Simulation summary

In<sub>2</sub>NSc<sub>6</sub> [Fm-3m, No. 225], +3% biaxial (111) strain at constant perpendicular cell length
functional: GGA-PBEsol
D(E) averaged from about 0.2 eV below to about 0.2 eV above E<sub>F</sub>: 0.931 states/eV per atom
strain-induced change in total energy: 20.68 meV per atom
average in-plane stress (tensile positive): 5.325 GPa

ordered Ta<sub>0.8</sub>Nb<sub>0.2</sub>Mo [P4/mmm, No. 123]
functional: SevenNet-l3i5 (machine-learned potential)
incompressibility: 229 GPa